First-principles data

Compound  Symmetry  Functional  Formation energy from the elements [eV/atom]
C20H18I4N4O2  P-1  r2SCAN+rVV10  0.03
PdGaO2  P63/mmc  r2SCAN  -1.43